Computed values

[ωB97M-V//ωB97X-D3(BJ)] gas-phase dissociative electron attachment e⁻ + RhCp(PMe3) → Rh(PMe3) + Cp⁻ (remark: not checked against measurements; a ground state's spin is unsure): thermochemical threshold energy at 0 K = 1.11 eV
[PBE0-D3(BJ)//ωB97X-D3(BJ)] dipolar dissociation (DD) channel e⁻ + WF3(NH2) → F⁻ + [WF2(NH2)]⁺ + e⁻ (gas phase) (remark: not checked against measurements; a ground state's spin is unsure): thermochemical threshold energy at 0 K = 9.48 eV
[PBE0-D3(BJ)//ωB97X-D3(BJ)] gas-phase dissociative electron attachment e⁻ + SiH2(OEt) → SiH2⁻ + OEt (remark: not checked against measurements; a structure keeps a stray imaginary mode): thermochemical threshold energy at 0 K = 2.46 eV
[ωB97M-V//ωB97X-D3(BJ)] gas-phase dissociative electron attachment e⁻ + MeOCH2CH2OMe → CH3OCH2CH2O + CH3⁻, parent molecule: 1,2-dimethoxyethane (remark: not checked against measurements): thermochemical threshold energy at 0 K = 3.40 eV
[B2GP-PLYP-D3(BJ)//ωB97X-D3(BJ)] dissociative attachment process e + WF5Cl → F + WF4Cl⁻ in the gas phase (remark: not checked against measurements): thermochemical threshold energy at 0 K = 2.17 eV
[CCSD(T)//ωB97X-D3(BJ)] the gas-phase dissociative electron attachment e⁻ + GaF2Cl → GaF2 + Cl⁻ (remark: not checked against measurements): thermochemical threshold energy at 0 K = 0.65 eV
[r²SCAN-D4//ωB97X-D3(BJ)] gas-phase dissociative ionization e⁻ + n-Si4H10 → SiH3SiH2SiH2SiH2⁺ (rearranged) + H + 2 e⁻, parent molecule: tetrasilane (remark: not checked against measurements): thermochemical threshold energy at 0 K = 10.13 eV
[ωB97M-V//ωB97X-D3(BJ)] gas-phase dissociative ionization e⁻ + InCl3(NCMe) → InCl3 + MeCN⁺ + 2 e⁻, NCMe: acetonitrile (remark: not checked against measurements): thermochemical threshold energy at 0 K = 12.80 eV
[PBE0-D3(BJ)//ωB97X-D3(BJ)] dissociative attachment process e + MgClBr → Cl + MgBr⁻ in the gas phase (remark: not checked against measurements): thermochemical threshold energy at 0 K = 2.99 eV
[B2GP-PLYP-D3(BJ)//ωB97X-D3(BJ)] the gas-phase ion-pair formation e⁻ + Hhfac → CF3C(O)CHC(CF2)OH⁺ + F⁻ + e⁻, parent molecule: hexafluoroacetylacetone (enol) (remark: not checked against measurements): thermochemical threshold energy at 0 K = 9.90 eV
[B2GP-PLYP-D3(BJ)//ωB97X-D3(BJ)] gas-phase ion-pair formation e⁻ + NbEtF4 → NbEtF3⁺ + F⁻ + e⁻ (remark: not checked against measurements): thermochemical threshold energy at 0 K = 9.30 eV
[ωB97M-V//ωB97X-D3(BJ)] electron-induced loss of a singly charged fluorine cation from gas-phase AsFCl2 leaving neutral AsCl2 and 2 free electrons (remark: not checked against measurements): thermochemical threshold energy at 0 K = 21.94 eV
[r²SCAN-D4//ωB97X-D3(BJ)] gas-phase ion-pair formation e⁻ + SnMeEt → SnMe⁺ + C2H5⁻ + e⁻ (remark: not checked against measurements): thermochemical threshold energy at 0 K = 9.25 eV
[ωB97M-V//ωB97X-D3(BJ)] gas-phase dissociative electron attachment e⁻ + InH(NMe3) → In(NMe3)⁻ + H (remark: not checked against measurements): thermochemical threshold energy at 0 K = 2.68 eV
[ωB97M-V//ωB97X-D3(BJ)] gas-phase ion-pair formation e⁻ + TaCl5(SMe2) → TaCl4(SMe2)⁺ + Cl⁻ + e⁻ (remark: not checked against measurements): thermochemical threshold energy at 0 K = 6.68 eV
[B2GP-PLYP-D3(BJ)//ωB97X-D3(BJ)] gas-phase dissociative ionization e⁻ + HfEtCl3 → HfCl3⁺ + C2H5 + 2 e⁻ (remark: not checked against measurements): thermochemical threshold energy at 0 K = 10.95 eV